DFT results

r2SCAN molecular dynamics gives the recoil ejection of Cu from the surface of initially bare Cu(111), then modified (added O: 1.5 per nm²) (kick along the outward normal to the Cu atom, which has 9 Cu-Cu and 1 Cu-O bonds to the surface and lies 1.09 Å below the highest atom, 0.66 nm² cell at 0 K, one trajectory after a recoil of 6.243 eV) a force pulling the Cu back (at 114.45 fs) of 1.70 eV/Å and a force pulling the Cu back (at 156.45 fs) of 0.50 eV/Å.